First-principles data

PBEsol run on Ta3WC4 (space group R-3m), at 5 GPa finished: lattice parameter along the a axis = 3.109 Å, unit-cell edge length c = 30.41 Å, volumetric mass density = 15.16 g cm⁻³, average nearest-neighbour interatomic distance = 2.190 Å, min. C–1NN distance = 2.175 Å, maximum first-shell bond length around carbon = 2.209 Å
PBEsol run on alpha-Nb2C (space group Pnma, orthorhombic) finished: lattice parameter along the a axis = 10.85 Å, lattice parameter b = 3.068 Å, unit-cell edge length c = 4.942 Å, volumetric mass density = 7.986 g cm⁻³, average nearest-neighbour interatomic distance = 2.163 Å, min. C–1NN distance = 2.163 Å [experiment: Nb2C (Fe2N type, P63/mmc): density 7800 kg/m³]
PBEsol run on GeSi2 (space group I-4m2, tetragonal), ε_biax = -1% in the (001) plane finished: lattice parameter along the a axis = 3.864 Å, unit-cell edge length c = 16.66 Å, volumetric mass density = 3.438 g cm⁻³, average nearest-neighbour interatomic distance = 2.373 Å, min. Si–1NN distance = 2.356 Å, maximum first-shell bond length around silicon = 2.393 Å
PBE run on Pt3PdSi4 (space group Pm, monoclinic), ε_biax = -0.8% in the (001) plane finished: lattice parameter along the a axis = 5.602 Å, lattice parameter b = 3.564 Å, unit-cell edge length c = 6.078 Å, volumetric mass density = 11.00 g cm⁻³, average nearest-neighbour interatomic distance = 2.439 Å, min. Pd–1NN distance = 2.441 Å
r2SCAN run on W3Re (space group Immm, orthorhombic), uniaxial strain ∥ [010]: -0.8% finished: lattice parameter along the a axis = 3.160 Å, lattice parameter b = 4.425 Å, unit-cell edge length c = 8.939 Å, volumetric mass density = 19.60 g cm⁻³, average nearest-neighbour interatomic distance = 2.719 Å, min. W–1NN distance = 2.719 Å
PBEsol run on ordered W0.5Mo0.5O3 (space group P4/mmm, tetragonal), at 10 GPa finished: lattice parameter along the a axis = 3.751 Å, unit-cell edge length c = 7.500 Å, volumetric mass density = 5.914 g cm⁻³, average nearest-neighbour interatomic distance = 1.873 Å, min. O–1NN distance = 1.869 Å, maximum first-shell bond length around oxygen = 1.881 Å
r2SCAN run on PbSrNb2O6 (space group P4/mmm), -2.4% biaxial strain in the (001) plane finished: lattice parameter along the a axis = 3.946 Å, unit-cell edge length c = 8.255 Å, volumetric mass density = 7.450 g cm⁻³, average nearest-neighbour interatomic distance = 2.155 Å, min. Pb–1NN distance = 2.790 Å, maximum first-shell bond length around lead = 2.897 Å
PBEsol run on ordered Zr0.25Ti0.75Si (space group Pm, monoclinic), ε_biax = -0.75% in the (001) plane finished: lattice parameter along the a axis = 5.019 Å, lattice parameter b = 3.633 Å, unit-cell edge length c = 6.640 Å, volumetric mass density = 4.762 g cm⁻³, average nearest-neighbour interatomic distance = 2.488 Å, min. Si–1NN distance = 2.387 Å
r2SCAN run on In6TeSSe4, ultrathin sheet, uniaxially strained in-plane by +0.8%, normal to a shortest lattice vector finished: lattice parameter along the a axis = 4.056 Å, lattice parameter b = 21.21 Å, average nearest-neighbour interatomic distance = 2.642 Å, distance between the outermost atomic planes = 5.597 Å, min. S–1NN distance = 2.539 Å, maximum first-shell bond length around sulfur = 2.555 Å
PBEsol run on Ge3N4 (space group I-43d, cubic) finished: lattice parameter along the a axis = 6.813 Å, volumetric mass density = 5.753 g cm⁻³, average nearest-neighbour interatomic distance = 1.849 Å, minimum distance from Ge to any other atom = 1.849 Å [experiment: Ge3N4 (hexagonal): density 5.25 g/cm³ (powder, 298 K)]
PBE+U run on Ba2Co3AgO6 (space group Fmmm, orthorhombic) finished: lattice parameter along the a axis = 8.548 Å, lattice parameter b = 11.48 Å, unit-cell edge length c = 14.79 Å
PBEsol run on cubic GeSe, at 6 GPa finished: lattice parameter along the a axis = 5.418 Å, volumetric mass density = 6.332 g cm⁻³, average nearest-neighbour interatomic distance = 2.709 Å, min. Se–1NN distance = 2.709 Å, maximum first-shell bond length around selenium = 2.709 Å, volume change = -7.192 % [experiment: GeSe (Pnma) at ambient pressure: density 5.6 g/cm³; GeSe (high-temperature cubic B1, Fm-3m) at ambient pressure: a = 5.73 Å]
PBE run on Co2NiSi6 (space group Immm) finished: lattice parameter along the a axis = 3.800 Å, lattice parameter b = 5.374 Å, unit-cell edge length c = 11.39 Å, volumetric mass density = 4.929 g cm⁻³, average nearest-neighbour interatomic distance = 2.317 Å, min. Ni–1NN distance = 2.337 Å
PBEsol run on LiNbO3 (space group Pna21, orthorhombic), ε_biax = +2.4% in the (001) plane finished: lattice parameter along the a axis = 5.510 Å, lattice parameter b = 5.262 Å, unit-cell edge length c = 7.486 Å, volumetric mass density = 4.524 g cm⁻³, average nearest-neighbour interatomic distance = 1.934 Å, min. Li–1NN distance = 2.023 Å [experiment: unstrained LiNbO3 (trigonal, R3c): density 4.64 g/cm³ (X-ray density)]
PBEsol run on Hf3NbN4 (space group C2/m, monoclinic), ε_biax = +1.2% in the (010) plane finished: lattice parameter along the a axis = 10.57 Å, lattice parameter b = 3.128 Å, unit-cell edge length c = 5.583 Å, volumetric mass density = 12.52 g cm⁻³, average nearest-neighbour interatomic distance = 2.226 Å, min. N–1NN distance = 2.215 Å
PBEsol run on ordered TiGaSn0.5Ge0.5 (space group P4mm, tetragonal), uniaxial strain ∥ [110]: +0.5% finished: lattice parameter along the a axis = 4.045 Å, unit-cell edge length c = 6.473 Å, volumetric mass density = 6.689 g cm⁻³, average nearest-neighbour interatomic distance = 2.648 Å, min. Ti–1NN distance = 2.729 Å, maximum first-shell bond length around titanium = 2.871 Å